DFT results

single Ir adatom on the Ta(100) surface
functional: transition-state theory on PBEsol with r2SCAN+rVV10's prefactor
remark: the same calculation in r2SCAN+rVV10 missed its lab check on barriers
jump rate per path along the easiest diffusion direction at 25 °C: 1e-27 s⁻¹
jump rate per path along the easiest diffusion direction at 100 °C: 8.3e-20 s⁻¹
jump rate per path along the easiest diffusion direction at 250 °C: 8.8e-11 s⁻¹
jump rate per path along the easiest diffusion direction at 400 °C: 8.9e-06 s⁻¹

gas-phase dissociative ionization e⁻ + ZnMe(OtBu) → ZnMe + OtBu⁺ (rearranged) + 2 e⁻
functional: B2GP-PLYP-D3(BJ)//ωB97X-D3(BJ)
remark: not checked against measurements
thermochemical threshold E_th(0 K): 9.72 eV

6-fold site of α-AlF3(01-12), ligand transfer F* + AlCl(CH3)2 → CH3* + AlFCl(CH3), which hands CH3 to a top Al atom (originally bonded to 6 F), 1.92 nm² cell
functional: r2SCAN+rVV10
remark: the saddle may be that of another motion
r(C-Al) at the TS, bond formed: 3.30 angstrom
r(Al-F) at the TS, bond formed: 1.82 angstrom
Al-C separation at the saddle point (bond broken in the reaction): 1.96 angstrom
F-Al separation at the saddle point (bond broken in the reaction): 2.45 angstrom
lower bound on the magnitude of the transition-state imaginary frequency: 159 cm-1

free-standing (010) nanosheet of β-Ga2O3 (C2/m) containing 10 layers of cations, indexed on a 12.2 × 3.0 × 5.8 Å cell, with 10 H2O taken up on each face per 69 Å² cell
functional: r2SCAN+rVV10
remark: not checked against measurements
separation of cation layers 1 and 2 (layer 1 outermost, mean of the two faces): 1.558 angstrom
separation of cation layers 2 and 3 (layer 1 outermost, mean of the two faces): 1.505 angstrom
separation of cation layers 3 and 4 (layer 1 outermost, mean of the two faces): 1.532 angstrom
separation of cation layers 4 and 5 (layer 1 outermost, mean of the two faces): 1.509 angstrom
separation of cation layers 5 and 6 (layer 1 outermost, mean of the two faces): 1.529 angstrom

α-cristobalite SiO2 (101) with silanol number α_OH = 4.9 nm⁻² (single silanols), N atom (in C2H9N2Si; bonded to 2 H and N; accepting an H bond from O, donating an H bond to O) of the adsorbed product of the step O-SiMe2(NMe2)* + N2H4 → O-SiMe2(NHNH2)* + HNMe2 (earlier: SiMe2(NMe2)2 binds at O-H and loses NMe2 as HNMe2), coverage 0.61 per nm²
functional: PBEsol ΔSCF on r2SCAN+rVV10 geometries
remark: not checked against measurements; the product may have lower forms
ΔE_B(N 1s) relative to N coordinated by 2 H and one N in N2H4 gas: -0.02 eV

amorphous InZnO_x (In/Zn = 1/2), O atom (bonded to 2 In and 2 Zn; 3.00 Å from the defect) at an O vacancy (charge +2; the missing O was bonded to 3 In and 2 Zn; nearest metals Zn at 2.2 Å, In at 2.4 Å, In at 2.4 Å, Zn at 2.4 Å and In at 2.6 Å)
functional: DFT-r2SCAN
remark: such values missed their lab check; a learned potential made the glass
¹⁷O quadrupolar coupling constant C_Q: 1.62 MHz
electric field gradient asymmetry parameter: 0.69

Ruddlesden-Popper form of Sr4Zr3O10, stress-free
functional: r2SCAN+rVV10
remark: not checked against measurements; the Ruddlesden-Popper cell can't hold tilts that may lower it
energy relative to 3 perovskite SrZrO3 + 1 rock-salt SrO: 137.8 meV per formula unit

Si (space group Fd-3m), ordered alloy with As on 1 of 8 Si sites, neutral Si7As cell of symmetry P-43m, in tension along [111], other stresses relaxed
functional: DFT-r2SCAN
transverse strain ε_⊥ orthogonal to [1-10] and the load under an applied tensile strain of 1%: -0.3 %
transverse strain ε_⊥ orthogonal to [1-10] and the load under an applied tensile strain of 2.5%: -0.7 %
transverse strain ε_⊥ orthogonal to [1-10] and the load under an applied tensile strain of 5%: -1.3 %
transverse strain ε_⊥ orthogonal to [1-10] and the load under an applied tensile strain of 7.5%: -1.7 %
transverse strain ε_⊥ orthogonal to [1-10] and the load under an applied tensile strain of 10%: -1.9 %
transverse strain ε_⊥ orthogonal to [1-10] and the load under an applied tensile strain of 12.5%: -2.2 %

Al2Au (space group Fm-3m), interstitial N (N_i) diffusion
functional: DFT-r2SCAN
remark: not checked against measurements
migration energy for three-dimensional diffusion excluding zero-point energy: 0.41 eV
activation barrier for 3D migration including zero-point vibrational energy: 0.39 eV

the gas-phase ion-pair formation e⁻ + HfHF3 → HfF3⁺ + H⁻ + e⁻
functional: B2GP-PLYP-D3(BJ)//ωB97X-D3(BJ)
remark: not checked against measurements
thermochemical threshold E_th(0 K): 10.87 eV

bare (111) facet of bixbyite-structured Y2O3, ligand transfer O* + SOCl2 → O-SOCl* + Cl*, which hands Cl to a top Y atom (originally bonded to 5 O), 1.94 nm² cell
functional: r2SCAN+rVV10
remark: not checked against measurements
reactant adsorption energy before reaction (negative means binding): -1.35 eV
E(product) − E(separated reactants): -2.01 eV

an adlayer of atomic H on Al-terminated Al3Ta(110), 1.4 nm² cell
functional: optB88-vdW//rev-vdW-DF2
remark: not checked against measurements; at best metastable in rev-vdW-DF2; lies above a mixture of thinner and denser layers in rev-vdW-DF2
adlayer formation energy per adsorbate at 21.5/nm², with gas-phase H2 as the reference state: -0.03 eV

CoCl2(10-14) facet, reaction Co* + 2 Cl* + CH3CN(g) → Co vacancy + CoCl2(CH3CN)(g) at a top Co atom (originally bonded to 5 Cl), 1.49 nm² cell
functional: rev-vdW-DF2//r2SCAN+rVV10
remark: not checked against measurements
ΔE_overall per atom removed: 1.15 eV

polar orthorhombic (Pca21) ZrO2 with Y on 6.25% of the cation sites and Ta on 6.25% of the cation sites, (001) film at -2% biaxial strain, one quasi-random Zr28Y2Ta2O64 cell
functional: r2SCAN+rVV10
CN_eff(Y): 6.8
mean bond length of yttrium atoms: 2.242 angstrom
CN_eff(Zr): 6.8
mean bond length of zirconium atoms: 2.131 angstrom
CN_eff(Ta): 6.7
mean bond length of tantalum atoms: 2.036 angstrom

the gas-phase ion-pair formation e⁻ + MnO2Cl → MnOCl⁺ (rearranged) + O⁻ + e⁻
functional: ωB97M-V//ωB97X-D3(BJ)
remark: not checked against measurements; unsure, as CCSD(T) disagrees; a ground state's spin is unsure
thermochemical threshold E_th(0 K): 11.53 eV

amorphous InGaO_x (In/Ga = 1/1), O atom (neighbours Ga at 1.81 Å (which has 4 O), Ga at 1.89 Å (5 O), In at 2.16 Å (6 O)), defect-free, quenched sample 3, 1 eV broadening, energy scale calibrated to ZnO's measured peak
functional: r2SCAN with half a core hole
remark: such values missed their lab check; a learned potential made the glass
onset energy of the oxygen K-edge NEXAFS spectrum at the 0.25 Mb level: 532.82 eV
O K-edge XAS intensity-weighted average energy (IWAE, 528–548 eV): 539.07 eV
O K-edge XAS peak position (1st of 2 peaks): 535.7 eV
position of the 2nd of 2 oxygen K-edge absorption peaks: 539.6 eV